Computed values

Compound; Case; Theory; Remark; Stable charge state at the VBM of 4H-SiC [e]; q(E_F = E_C), 4H-SiC [e]
interstitial C near the interface of SiO2 on 4H-SiC(1-100); 5.7 Å into the amorphous SiO2 from interface 1, bonded to 1 O + 1 Si at charge +2, bonded to 1 O + 2 Si at charge -2; TASK; "one site in one model; shallow levels aren't counted; includes a wider rearrangement of the stack"; 2; -1